DFT results

[r²SCAN on an unrelaxed geometry taken from a crystal] gaseous Ni(hfac)2(MeCN)2, from the crystal with space group Cmce, 2 formula units per primitive cell: E[S = 0] − E[S = 1] = 178 kJ/mol